Computed values

the reactant complex of the gas-phase reaction HfI4 + Si(O)(OSiH3)2 → Hf(OSiI(OSiH3)2)I3, singlet; second reactant: a molecular model of a silanone, which is an Si=O; surface modeled: silica / r2SCAN-D4//ωB97X-D3(BJ) (remark: not checked against measurements) / ΔH(298 K) relative to separated reactants -76.9 kJ mol⁻¹
reactant complex of the gas-phase protolysis Al(CH3CH(CH3)O)(CH3)2 + HCOOH → Al(HCOO)(CH3)2 + CH3CH(CH3)OH, singlet state / PW6B95-D3(BJ)//ωB97X-D3(BJ) (remark: not checked against measurements) / ΔH(298 K) relative to separated reactants -39.8 kJ mol⁻¹
product-side complex on the gas-phase silylation pathway from Co(CH2CHCH2)(CO)3 + SiH2Cl2 to Co(SiHCl2)(CO)3 + CH3CHCH2, singlet state / PBE0-D3(BJ)//ωB97X-D3(BJ) (remark: not checked against measurements) / ΔH(298 K) relative to separated reactants -88.7 kJ mol⁻¹
product complex of the gas-phase reaction Si(CH3)2(N(CH3)2)2 + Si(CH3)(OSiH3)3 → Si(CH3)3(N(CH3)2) + Si(OSiH3)3(N(CH3)2), singlet; second reactant: a molecular model of a methyl; surface modeled: a low-k organosilicate / r2SCAN-D4//ωB97X-D3(BJ) (remark: not checked against measurements) / ΔH(298 K) relative to separated reactants -20.2 kJ mol⁻¹
pre-abstraction complex for ZnCl2 + H → ZnCl + HCl (gas phase), doublet state / PW6B95-D3(BJ)//ωB97X-D3(BJ) (remark: not checked against measurements) / ΔH(298 K) relative to separated reactants -9.5 kJ mol⁻¹
reactant complex of the gas-phase reaction CoCp(CO) + cyclo[NHSiH2NHSiH2] → CoH(cyclo[NSiH2NHSiH2])Cp(CO), triplet; second reactant: a molecular model of a silazane ring of two Si; surface modeled: silicon nitride / ωB97M-V//ωB97X-D3(BJ) (remark: not checked against measurements; a structure keeps a stray imaginary mode) / ΔH(298 K) relative to separated reactants -47.3 kJ mol⁻¹
product complex of the gas-phase protolysis Ni(CH2CHCH2)Cp + HCl → NiCpCl + CH3CHCH2, singlet state / PW6B95-D3(BJ)//ωB97X-D3(BJ) (remark: not checked against measurements) / ΔH(298 K) relative to separated reactants -93.3 kJ mol⁻¹
the reactant complex of the gas-phase protolysis MoCl4 + HN(CH3)2 → Mo(N(CH3)2)Cl3 + HCl, triplet / r2SCAN-D4//ωB97X-D3(BJ) (remark: not checked against measurements) / ΔH(298 K) relative to separated reactants -113.6 kJ mol⁻¹
the reactant complex of the gas-phase silylation RhCl(PF3)2 + SiH4 → Rh(SiH3)(PF3)2 + HCl, singlet / PW6B95-D3(BJ)//ωB97X-D3(BJ) (remark: not checked against measurements) / ΔH(298 K) relative to separated reactants -75.1 kJ mol⁻¹
an intermediate of the gas-phase ligand exchange Hf(CH3O)4 + Al(CH3)3 → Hf(CH3O)3(CH3) + Al(CH3O)(CH3)2, singlet, with both the old and the new bonds / ωB97M-V//ωB97X-D3(BJ) (remark: not checked against measurements) / ΔH(298 K) relative to separated reactants -120.5 kJ mol⁻¹
post-reactive complex in the gas-phase abstraction reaction of H atoms with RhCl3 to give RhCl2 and HCl, doublet state / PW6B95-D3(BJ)//ωB97X-D3(BJ) (remark: not checked against measurements; a ground state's spin is unsure) / ΔH(298 K) relative to separated reactants -249.1 kJ mol⁻¹
the reactant complex of the gas-phase oxidative addition Rh(CH2CHCH2)(CO) + NH3 → RhH(CH2CHCH2)(NH2)(CO), singlet / PW6B95-D3(BJ)//ωB97X-D3(BJ) (remark: not checked against measurements) / ΔH(298 K) relative to separated reactants -108.8 kJ mol⁻¹